First-principles data

When the acid dissociation [Cd(C₄H₄O₆)(H₂O)₅] ⇌ [Cd(C₄H₄O₆)(OH)(H₂O)₂]⁻ + H⁺ + 2 H₂O in water (ligand, in any protonation state: L-tartrate) is calculated with LC-ωPBE-D3(BJ)/SMD//B3LYP-D4 with no outer waters and a literature proton hydration energy (remark: the same calculation in ωB97M-V/SMD missed its lab check; the method's mean absolute error on like measurements is 4.1 log units), the pK_a at 25 °C is 10.0.
When interstitial H in amorphous In-Ta oxide (In:Ta = 5:1) is calculated with DFT (r2SCAN) (remark: a learned potential made the glass; not checked against measurements), the standard deviation over sites of the lowest single-hop barrier for proton transfer to another O, charge +1 is 0.25 eV.
When the ligand transfer F* + AlCl(CH3)2 → CH3* + AlFCl(CH3), which hands CH3 to a top Sc atom (originally bonded to 5 F; already with 1 CH3 in place of as many F) on ScF3(100) at its fivefold site (1.62 nm² cell) is calculated with RPBE//r²SCAN+rVV10 (remark: not checked against measurements), the binding energy of the reactant on the surface before reaction (negative if bound) is -0.89 eV.
We ran r²SCAN+rVV10 on the reaction Al(CO)* + CO(g) → Al(CO)2* at a top Al atom (originally bonded to 6 F) on alpha-AlF₃ (011̄2), 6-fold coordinated site (1.92 nm² supercell) (remark: not checked against measurements; a state may be metastable) and found that its reaction energy ΔE for taking up the ligand is 1.78 eV.